Calculated properties

crystal	space group	case	functional	remark	result
AlInP2	P-4m2, No. 115	Cr_In defect	DD-RSH-CAM	this method missed its lab check on levels	emission linewidth at 300 K for electron capture by the 0 charge state 0.28 eV
ZnMgO2	Pmc2_1, No. 26	Ru_Mg defect, an ordered alloy	HSE06	-	nearest-neighbor Ru-O distance (charge state 0) 2.08 Å; ruthenium displacement from the lattice site in the 0 charge state 0.20 Å